Computed values

| compound | symmetry | functional | volume [Å³ per atom] |
|---|---|---|---|
| ZrPtS4 | P2/m | PBE+D3(BJ) | 19.7 |